Simulation summary

Within PET-OMAD-S+D3(BJ) (machine-learned potential), AlB3Sb4 (space group P-43m, No. 215) is found to have a volume of 20 Å³/atom.
the (110) AgTi surface (space group P4/nmm, No. 129) (8.0 Å film) was studied in LDA, where its density of states within about 0.2 eV of the Fermi level equals 1.143 states/eV per atom.